Calculated properties

PBEsol run on Ba5Ca [P-62m] finished: elastic stiffness constant C33 = 23.53 GPa, elastic stiffness constant C44 = 5.61 GPa, Poisson's ratio (Voigt–Reuss–Hill average) = 0.255, longitudinal acoustic velocity (polycrystalline average) = 2.124 km s⁻¹, aggregate shear-wave velocity VS = 1.218 km s⁻¹, Debye temperature from elastic constants = 106.3 K
SG4 run on V3Mo2Ru(010) surface [Cmmm], 12.8 Å thick film finished: electron work function = 4.45 eV
GW (G0W0 from r2SCAN) run on ordered GaAs0.5Sb0.5 [Pmn21] finished: computed max. energy gap near EF = 0.836 eV, computed gap between the highest occupied and lowest unoccupied levels = 0.836 eV; vs measured: GaAs0.5Sb0.5 (alloy, F-43m): band gap 0.81 eV
r2SCAN run on ordered Ta2W2.5Mo0.5 [P4/mmm] finished: mean density of states in a window of roughly ±0.4 eV centred on EF = 0.577 states/eV per atom
PBEsol run on CsMnInCl6(11-20) surface [P312], 9.8 Å thick film finished: valence band maximum below the vacuum level = 5.64 eV
r2SCAN run on Sc4GeS2 [P21/m], Pb_Ge defect, substituted fraction x = 1/4 finished: mean density of states in a window of roughly ±0.4 eV centred on EF = 0.608 states/eV per atom
AM05 run on Sn2Ge3C [Cm], neutral C interstitial, 30-atom cell, from the pure elements (remark: doubtful: it includes the strain energy of another functional's geometry) finished: energy of formation = 1.44 eV
LDA run on BeAg2SiTe2Se2 [C2] finished: V/N = 23.6 A^3/atom
HSE06 run on perovskite LaNiO3(11-20) surface [R-3c], 5.4 Å thick film finished: largest local magnetic moment (spin contribution) = 0.961 Bohr magnetons
PBEsol run on Ni5PtAl2 [I4/mmm] finished: mean density of states in a window of roughly ±0.4 eV centred on EF = 0.911 states/eV per atom, spin polarization around the Fermi energy = -24.36 %, G_Hill = 97.38 GPa, Hill Young's modulus EH = 253.1 GPa, largest local magnetic moment (spin contribution) = 0.307 Bohr magnetons, excess enthalpy over a mechanical mixture of Pm-3m Ni3Al and Pm-3m Pt3Al = -8.099 meV atom⁻¹
HSE12 run on W2AlInO8 [Cm] finished: computed bandgap energy = 2.40 eV
LDA run on Ti7CuAl6 [P2/m], Zr_Ti defect (site 2 of 4), substituted fraction x = 1/14 (remark: doubtful: it includes the strain energy of another functional's geometry) finished: energy of substitution = 0.13 eV